Simulation summary

CoRuF6 (P312) was studied in r2SCAN meta-GGA, where its volume per atom equals 12 Å³/atom.